Computed values

[optB88-vdW//rev-vdW-DF2] step from cyclo[C(CC)CHCH(O)CHCHCH]* and O* (initial state) to cyclo[C(CC)CCH(O)CHCHCH]* and OH* (final state) on the Mo(111) facet (remark: the same calculation in rev-vdW-DF2 missed its lab check): activation barrier from reactants adsorbed at infinite separation = 1.54 eV
[HSE06-D3(BJ)//r2SCAN+rVV10] ZnF2(110) surface, ligand transfer F* + Al(CH3)3 → CH3* + AlF(CH3)2, which hands CH3 to a top Zn atom (originally bonded to 5 F), periodic surface cell, 1.65 nm² in area (remark: r2SCAN+rVV10 missed its lab check on barriers; a lower path may exist; no saddle was found; the barrier may be largely the molecule's release from another site): forward activation barrier starting from the adsorbed reactant = 1.70 eV
[DFT-PBEsol] Ta3AlC2 MAX phase (remark: not checked against measurements): electron-phonon coupling parameter = 0.0797, transport electron-phonon coupling constant λ_tr along a = 0.0773, transport electron-phonon coupling constant λ_tr along c = 0.0793, logarithmically averaged phonon energy ħω_log = 23.5 meV
[transition-state theory on HSE06-D3(BJ)//r2SCAN+rVV10] hydroxylated monoclinic ZrO2(-111), with 4.5 bridging OH per nm², reaction [C2H3O2]* + Ru(tmm)(CO)3 → [C2H3O2]Ru(tmm)(CO)2* + CO (Ru(tmm)(CO)3 = tricarbonyl(trimethylenemethane)ruthenium) at a full inhibitor layer of acetic acid (bound by AcOH + OH* → C2H3O2* + H2O; 4.5 per nm²), less one molecule per cell,, 1.33 nm² cell, gas at 10 Pa (remark: not checked against measurements; an unconfirmed saddle; with estimated vibrations): log10 of the site-normalised net rate (s⁻¹) at 150 °C, parallel reactions not considered = -14.5, log10 of the site-normalised net rate (s⁻¹) at 250 °C, parallel reactions not considered = -11.8, log10 of the site-normalised net rate (s⁻¹) at 350 °C, parallel reactions not considered = -10.0
[DFT-r2SCAN] ordinary silicon-silicon bond near the boundary between nitridated SiO2 and the Si(001) surface, 1.2 Å into the Si from interface 1, total charge 0, reaction: Si-Si + HCl → Si-Cl + H-Si (remark: one path at one site in one model; a route with other bond changes is lower; more than one step, with one saddle converged; only H's modes are counted, with one too many at the saddle; not checked against measurements): ZPE correction to E_a,fwd with ordinary hydrogen (protium) = -0.038 eV, forward-barrier shift from zero-point motion with deuterium = -0.027 eV, ΔZPE of the reverse barrier with hydrogen = -0.035 eV, change in reverse barrier height due to zero-point energy, D case = -0.025 eV, ZPE correction to the reaction energy (H) = -0.003 eV, ΔE_ZPE (reaction, D) = -0.002 eV
[PBE0-D3(BJ)/SMD//B3LYP-D4 with no outer waters] aqueous conversion of [MoO3(C2H3O2)]⁻ (tetrahedral, singlet, ligand bound by 1 carboxyl O) to [MoO3(C2H3O2)(H2O)]⁻ (octahedral, singlet, ligand bound by 2 carboxyl O), balanced by liquid water; ligand, in any protonation state: acetate (remark: not checked against measurements): standard Gibbs energy change at 25 °C = 16.0 kJ/mol
[HSE06-D3(BJ)//r2SCAN+rVV10] amorphous MoO3 with 4.1 OH per nm² (a model of molybdenum's native oxide), carrying the product of O-H* + MoO2Cl2 → O-MoO2Cl* + HCl, reaction MoO2Cl* + H2 → MoHO2* + HCl, 1.46 nm² of surface per supercell (remark: not checked against measurements; an approximate top, which may be no true saddle; one patch of a glass that a learned potential made; the precursor's own reaction is doubtful): E_TS − E_IS, with the adsorbed state as initial state (IS) = 1.24 eV, energy of the transition state with respect to the separated reactants = 1.20 eV
[DFT-r2SCAN] a-Ga-Zn-O (cation ratio Ga:Zn = 1:1), H atom (neighbours Ga at 1.70 Å (which has 3 O), Ga at 1.75 Å (2 O); nearest O at 2.72 and 2.80 Å) at an O vacancy holding one H (charge 0; as H on metal; the missing O was bonded to 2 Ga and 1 Zn; nearest metals Ga at 1.6 Å, Ga at 1.9 Å, Zn at 2.5 Å, Zn at 3.0 Å and Zn at 3.3 Å) (remark: not checked against measurements; a learned potential made the glass; this form is never the stable one in HSE06): A_iso(¹H) = 121 MHz, ¹H HFCC (smallest-magnitude principal component) = 114 MHz, principal ¹H hyperfine coupling constant of intermediate magnitude = 115 MHz, largest-magnitude principal value of the ¹H hyperfine tensor = 133 MHz
[PBEsol ΔSCF on r2SCAN+rVV10 geometries] clean monoclinic HfO2(-111) surface, surface Hf atom (bonded to 6 O, and to N of the adsorbate; 0.8 Å below the adsorbate-free surface's top heavy atom; one of 2 alike) beside intact adsorbed Hf(NEtMe)4, surface concentration Γ = 0.76 nm⁻² (remark: its lab check passed, but had no case like this; its calibration, in a metal, may not carry over; less sure for a transition metal in a compound): Hf 4f7/2 binding energy (referenced to the vacuum level of the adsorbate-free surface, calibrated to one measured line) = 21.00 eV
[DFT-PBEsol] H-terminated Si(100)-(2×1) (one H per dimer atom), band of the antisymmetric deformation of CH3 bonded to C (2 modes per cell) at the reacting site after the step Si-H* + Hf(NEtMe)4 → Si-NEtMe* + HfH(NEtMe)3, computational cell 1.2 nm² in area (remark: not checked against measurements; the product may have lower forms): IR intensity per cell with the field normal to the surface = 6.2 km/mol
[r2SCAN+rVV10] (101) face of alpha-cristobalite SiO2 carrying 4.9 hydroxyls per square nanometre as single silanols, O atom (in C4H9Cl2HfO; bonded to C and Hf; accepting an H bond from O) of the adsorbed product of the step O-HfCl3* + tBuOH → O-HfCl2(OtBu)* + HCl (earlier: HfCl4 binds at O-H and loses Cl as HCl), surface concentration Γ = 0.61 nm⁻² (remark: the product may have lower forms): O–C bond length = 1.45 Å, O–Hf bond length = 1.93 Å, H···A distance as acceptor A in O–H···A = 1.76 Å, vertical distance above the highest heavy atom of the adsorbate-free surface = 1.3 Å
[ωB97M-V//r2SCAN+rVV10] OH/NH-covered β-Si3N4(0001), with 6.0 OH nm⁻² and 6.0 NH nm⁻², reaction O-H* + Mo(C6H6)2 → O-Mo(C6H6)(C6H6·H)*, 1.50 nm² of surface per supercell (remark: not checked against measurements; a structure isn't fully relaxed; the slab has a lower form): ΔE_r for forming the adsorbed products from the non-interacting reactants = -0.30 eV
[r2SCAN ΔSCF] amorphous InGaZnO4, Zn atom (neighbours O at 1.84, 1.90 and 1.94 Å; nearest metal Ga at 2.76 Å; 2.76 Å from the defect) at an O vacancy (charge +2; the missing O was bonded to 1 Ga and 2 Zn; nearest metals Zn at 2.6 Å, Zn at 2.8 Å, Zn at 2.9 Å, Ga at 2.9 Å and Ga at 3.5 Å) (remark: not checked against measurements; a learned potential made the glass; without the cell's charged background, about 0.2 eV higher per unit of positive charge): Zn 2p core-level shift (CLS) from the mean Zn binding energy in the pristine film = 1.11 eV
[CCSD(T)//ωB97X-D3(BJ)] gas-phase dissociation SiEtCl → SiEt + Cl (remark: not checked against measurements): BDE(0 K) = 4.51 eV
[ωB97M-V//ωB97X-D3(BJ)] the gas-phase dissociation Ta(NH2)5⁻ → Ta(NH2)4 + NH2⁻ (remark: not checked against measurements): energy change on dissociation at 0 K = 2.92 eV
[r2SCAN+rVV10] Co(0001) (clean surface), reaction [C5H7O2]* + HfCl4 → Cl* + [C5H7O2]HfCl3* at a full inhibitor layer of acetylacetone (enol) (bound by Hacac → C5H7O2* + ½ H2; 2.7 per nm²), 1.47 nm² of surface per supercell (remark: not checked against measurements; from a constrained structure, not a true saddle): energy of the transition state with respect to the separated reactants = -1.11 eV